Computed values

When a Ga atom (bonded to 5 O; 2.92 Å from the defect) at an O vacancy holding one H (charge -1; as H on metal; the missing O was bonded to 2 In, 1 Ga and 1 Zn; nearest metals In at 1.7 Å, Zn at 2.2 Å, Ga at 2.3 Å, In at 3.1 Å and Ga at 3.4 Å) in amorphous In-Ga-Zn oxide (In:Ga:Zn = 2:3:1) is calculated with r2SCAN (remark: such values missed their lab check; a learned potential made the glass; it may ionize in a larger cell; metals trap two of the electrons, and in HSE06 such forms are almost never as stable as charge +1), the ⁷¹Ga quadrupole coupling constant (C_Q) is 11.8 MHz and the EFG tensor asymmetry is 0.84.
We ran HSE06 on r2SCAN geometries on an O atom (bonded to 2 In and 2 Zn; 3.62 Å from the defect) at interstitial H (charge +1; as a hydroxyl; nearest metals Zn at 2.5 Å, Zn at 2.5 Å, Zn at 2.5 Å, Zn at 2.6 Å and Zn at 2.8 Å) in non-crystalline In–Ga–Zn oxide with [In]:[Ga]:[Zn] = 5:1:6 (remark: such values missed their lab check; a learned potential made the glass; includes a lasting rearrangement of the glass) and found that its ¹⁷O QCC (C_Q) is 4.87 MHz.
We ran rev-vdW-DF2 on the reaction Al(CH3)2Cl* → Al(CH3)Cl* + CH3* on Al/Ni-terminated NiAl(110) precovered with 7.5 CH3 per nm² (0.94 nm² cell) (remark: this method missed its lab check on clean surfaces' barriers; an adsorbed state may be short-lived; the layer has a lower arrangement that the search missed; the barrier may be far too high, as the path may not begin at the reactant's lowest pose; the saddle has no imaginary mode on a rigid slab; the layer rearranges into a higher form than its reference, and a lower one may exist) and found that its activation energy (E_a) relative to the adsorbed reactant state is 1.07 eV.
We ran RPBE ΔSCF on r2SCAN+rVV10 geometries on a surface N atom (bonded to 2 H and 3 Ti; donating an H bond to Cl, donating an H bond to N; 0.2 Å above the adsorbate-free surface's top heavy atom) beside intact adsorbed AlCl3 on TiN(111), with a full layer of NH in the places of the next N (coverage 1.08 per nm²) (remark: its lab check passed, but had no case like this; an idealized termination; a bond of the surface opens) and found that its N 1s core-level binding energy (CLBE, Fermi-level reference, aligned to one measured peak) is 397.91 eV and its N 1s CLS relative to the substrate component is 0.69 eV.
When an ordered monolayer of the thiol C6H6S (R-SH → RS* + H*, R = phenyl, H* on a surface anion) on uncoated RuO2(110) substrate is calculated with r2SCAN+rVV10 on rev-vdW-DF2 geometries (remark: this kind of calculation missed its lab check; r2SCAN+rVV10's magnetism here may be an artefact; at one density or more, without spin, though the layer may be magnetic), the surface density that minimises the energy per adsorbed molecule (2.55, 3.4 and 5.1 compared) is 2.55 molecules/nm².
When the gas-phase protolysis Nb(OH)F4 + H2O → Nb(OH)2F3 + HF is calculated with ωB97M-V//ωB97X-D3(BJ) (remark: this method missed its lab check on transition metals' reaction enthalpies), the enthalpy change of the reaction at 298 K is 30.3 kJ mol⁻¹, the reaction Gibbs energy Δ_rG at 100 °C and 1 bar is 32.4 kJ mol⁻¹, the reaction Gibbs energy Δ_rG at 200 °C and 1 bar is 32.7 kJ mol⁻¹, the reaction Gibbs energy Δ_rG at 300 °C and 1 bar is 32.9 kJ mol⁻¹ and the reaction Gibbs energy Δ_rG at 400 °C and 1 bar is 32.9 kJ mol⁻¹.
When N2O* decomposition to NO* and N* on the (111) face of iridium carrying 3.1 acetylacetonate groups per square nanometer (1.61 nm² cell, acac: acetylacetonate) is calculated with harmonic transition-state theory on rev-vdW-DF2 (remark: this method missed its lab check on clean surfaces' barriers; the layer rearranges into a lower form than its reference; the layer has a lower arrangement that the search missed; the barrier may be far too high, as the path may not begin at the reactant's lowest pose; the search may have missed a lower arrangement of the layer), the log₁₀(k_−1/s⁻¹), reverse step, per site with θ = 1 for each reacting adsorbate, T = 300 °C is -1.1.
We ran rev-vdW-DF2//r2SCAN+rVV10 on the reaction Cd* + 2 F* + 2 HBr(g) → Cd vacancy + CdBr2(g) + 2 HF(g) at a top Cd atom (originally bonded to 7 F) on CdF2(111) (A = 1.50 nm² per surface cell) (remark: r2SCAN+rVV10 missed its lab check on which materials etch) and found that its overall reaction energy per atom removed is 1.76 eV.
We ran HSE06 on N replacing one Si atom near the interface of the Si4O5N2/Si(001) stack after H addition (2.1 Å on the silicon side of interface no. 1) (remark: one site in one model; its depth differs with its charge) and found that its integrated spin density in charge state -2 is 0.00 Bohr magnetons.
When an H atom (neighbours Zn at 1.65 Å (which has 3 O), Zn at 1.68 Å (3 O); nearest O at 2.76 and 2.85 Å) at an O vacancy holding one H (charge +1; as H on metal; the missing O was bonded to 1 In, 1 Ga and 2 Zn; nearest metals Zn at 1.9 Å, Zn at 2.0 Å, Ga at 2.4 Å, In at 2.4 Å and Zn at 2.9 Å) in non-crystalline In–Ga–Zn oxide with [In]:[Ga]:[Zn] = 1:3:6 is calculated with r2SCAN (remark: such values missed their lab check, which had only other elements; a learned potential made the glass), the NQCC C_Q for ²H is 0.086 MHz and the EFG tensor asymmetry is 0.08.
We ran r2SCAN on HSE06 geometries on a fluorine–fluorine defect pair (F(O)–F(O)) in m-zirconia (charge +1, spin 1/2, on the O site with 3 Zr at a mean 2.09 Å and the O site with 3 Zr at a mean 2.09 Å, about C1 symmetry, nucleus: Zr with 7 O at 2.07 to 2.27 Å, 3.28 Å from the atom with the most spin) and found that its local spin population from Voronoi analysis is 0.118 electrons.
When a C atom (in a molecule with no bond to the surface; bonded to 3 H and Si; 1.5 Å above the adsorbate-free surface's top heavy atom) of intact adsorbed SiMe3(OMe) on O(2×2)/Ru(0001) surface with hcp-site O at 1/4 ML coverage (at a coverage of 0.99/nm²) is calculated with r2SCAN on r2SCAN+rVV10 geometries, the Bader effective charge of carbon in the ground state is -0.73 e, the Bader atomic charge q(C) in the core-hole final state, hole charge counted is -1.46 e and the change in adsorbate Bader electron population from the ground state to the core-hole state (overestimates electron transfer) is 0.34.